DFT results

Compound & Symmetry & Case & Theory & Remark & Fermi contact hyperfine constant of ⁷⁵As [MHz] & b(⁷⁵As) (anisotropic hf term, A∥ = a + 2b) [MHz] \\
\hline
zinc-blende GaAs & F$\bar{4}$3m & iridium substituting for gallium, charge +1, spin 1/2, about C3v symmetry, nucleus: As with 1 Ir at 2.40 Å and 3 Ga at 2.48 Å, 2.4 Å from the atom with the most spin & PBEsol on HSE06 geometries & sensitive to the k-mesh; rough, as it's sensitive to the k-mesh; the isotropic part lacks core polarization; in a test radical the isotropic part was over 25% off the all-electron value & 148 & 40.7 \\